Calculated properties

formula, space group, case, theory, result
TaNiP (1 0 0) surface, "Pnma, #62", 12.1 Å film, r²SCAN, mean NN distance 2.349 Å; film thickness (nucleus to nucleus) 11.67 Å; shortest interatomic distance 2.171 Å
Cd3S2Se, Immm, "neutral O interstitial, 30-atom cell, from the pure elements", r²SCAN, defect formation energy -0.75 eV
YScGa (1 0 0) surface, "P4/nmm, #129", 6.4 Å film, r2SCAN+D3(BJ)+SOC, DOS within ~0.2 eV of E_F 1.306 states/eV per atom
Sr3SSe2, Immm, "(010) surface, 6.1 Å film", BLYP, ionization potential 4.28 eV
Cs2AgNbSe4, "C2/c, #15", "I on the Se site (ISe), 1 in 16", HSE, unit-cell edge length a 6.245 Å; lattice parameter b 14.95 Å; unit-cell parameter c 25.92 Å; avg. dopant–NN distance (2 neighbors) 3.007 Å; relative variation of the volume per atom 2.102 %
MoIr5, "C2/m, #12", -, GGA-PBEsol, DOS within ~0.2 eV of E_F 0.722 states/eV per atom; Hill shear modulus 233.7 GPa; E_VRH 579.7 GPa; Poisson's ratio (Hill) 0.240; polycrystalline longitudinal sound velocity 5.758 km s⁻¹; v_t (polycrystal) 3.367 km s⁻¹
In5Al3As8, "Pm, #6", "neutral In-site vacancy (VIn) (site 2 of 5), 32-atom cell", r²SCAN, largest on-site spin moment 0.381 Bohr magnetons
CaPd7, "Fm-3m, #225", -, r²SCAN, unit-cell edge length a 7.964 Å